Computed values

Crystal; Symmetry; Case; experiment; Functional; Theoretical VBM–CBM gap [eV]
Ag3Sb; No. 59; +1% biaxial strain in the (010) plane; unstrained Ag3Sb (phase not stated): band gap 0 eV (metallic, no gap); LDA; 0.00
Cd5ZnP2BiAs; No. 38; -; -; RPBE; 0.00
WGeO4; No. 52; -; -; revPBE; 1.25
CaLiN; No. 62; +2% biaxial strain in the (001) plane, other dimensions held; -; HSE06@PBE; 2.41
In2ScBN4; No. 12; -; -; r2SCAN; 0.61
SrBaF2Cl2; No. 74; +1.5% uniaxial strain along [001]; -; HSE06@PBE; 7.08
InKH2O2; No. 38; at 6 GPa; -; PBE; 0.91
Sn2Zn2Ti2Zr; No. 69; -3% biaxial strain in the (010) plane; -; LDA; 0.00